First-principles data

the Zr-Ti-Cu compound ZrTiCu (space group No. 129) was studied in HSE06, where its near-Fermi-level density of states (DOS, window half-width ≈ 0.4 eV) equals 0.505 states/eV per atom.
the Y₂SSeH₂ (112̄0) surface (space group No. 164) (5.6 Å thick film) was studied in optB88-vdW, where its IP equals 5.08 eV.